DFT results

According to r2SCAN+rVV10 with HSE06 band edges, Fm3̄m RbF(100)/P2₁/c TaON(111) has an Ev(RbF) - Ev(TaON) of -1.55 eV and an Ec(RbF) - Ec(TaON) of 3.12 eV. According to r2SCAN+rVV10 with HSE06 band edges, Im-3m Nb(110) on I-4 ZnGa2Se4(100) (remark: this method failed a lab check: a barrier's change between two metals on one substrate) has a Schottky barrier Φn of 1.19 eV and a Schottky barrier Φp of 1.23 eV. At the r²SCAN level, MnCoGa (#164) shows a ΔHf of -0.23 eV/atom. At the r2SCAN+rVV10 level, a film of Fm3̄m Ag(111) on I4/mmm Bi₂O₂Se(103) shows a shortest nearest-neighbour distance across the interface of 2.33 Å and an interface dipole Δ of 0.441 eV. According to HSE06 with r2SCAN's spin-orbit shift, PtTeSe/PtS₂ bilayer has a theoretical bandgap of PtS₂ of 2.62 eV and a theoretical bandgap of PtTeSe of 1.13 eV. According to r2SCAN+rVV10, a film of Fm3̄m Ir(110) on Cmcm SrSn(111) has a separation work of 3.32 J m⁻², a shortest nearest-neighbour distance across the interface of 2.60 Å and a work function of Ir minus that of SrSn of 1.60 eV. At the r2SCAN+rVV10 level, a film of R3̄m KSmS₂(101̄4) on Fm3̄m SrS(100) shows a separation work of 1.07 J m⁻², a shortest nearest-neighbour distance across the interface of 2.87 Å and an interface dipole Δ of 0.383 eV. According to r2SCAN+rVV10, CoBe₃ (#139) has an exothermicity of the reaction with Mg(s) of 0.00 eV per Mg atom and a mass of Mg taken up in step 1 relative to initial sample mass of 0.0 %. According to r2SCAN+rVV10 with HSE06 band edges, P6₃mc CdSe(101̄0)/I4/mmm RbAgO(110) has an Ev(CdSe) - Ev(RbAgO) of -0.922 eV and an Ec(CdSe) - Ec(RbAgO) of -2.35 eV. At the r²SCAN level, amorphous SiO2/HfO2 with an oxide layer of 75% Tb and 25% W (remark: a learned potential made the glass) shows a Vth change of -0.332 V, a thickness increment Δt of 3.01 Å and a formation energy per cation from the crystalline oxide of -0.097 eV. At the r2SCAN+rVV10 level, a film of F4̄3m CuI(110) on I4̄2d CuInSe₂(110) shows a separation work of 0.730 J m⁻², a shortest nearest-neighbour distance across the interface of 2.33 Å and an interface dipole Δ of -0.155 eV. According to r2SCAN+rVV10 with HSE06 band edges, the TiAl(101)/orthorhombic perovskite-type YAlO₃(100) interface has a Schottky barrier Φn of 2.67 eV. At the r2SCAN+rVV10 with HSE06 band edges level, F4̄3m CdTe(110)/P6₃/mmc InGaO₃(101̄2) shows an Ev(CdTe) - Ev(InGaO₃) of 3.00 eV and an Ec(CdTe) - Ec(InGaO₃) of 0.990 eV. According to r2SCAN+rVV10, a film of I4/mmm NbPd₃(101) on P6₃/mcm Ti₅Si₃(101̄1) has a separation work of 4.29 J m⁻², a shortest nearest-neighbour distance across the interface of 2.37 Å and a work function of NbPd₃ minus that of Ti₅Si₃ of 1.01 eV. According to r2SCAN+rVV10 with HSE06 band edges, P3̄m1 ZrS₂(0001)/I4/mmm OsAl₂(001) has an Ev(ZrS₂) - Ev(OsAl₂) of -0.860 eV and an Ec(ZrS₂) - Ec(OsAl₂) of -0.223 eV. At the r2SCAN+rVV10 with HSE06 band edges level, a VS₂ contact to 1L α-In₂Se₃ (tetrahedral In down) (remark: this method failed a lab check: a barrier's change between two contacts, against spectra) shows a Schottky barrier Φn of 1.29 eV and a Schottky barrier Φp of 0.246 eV.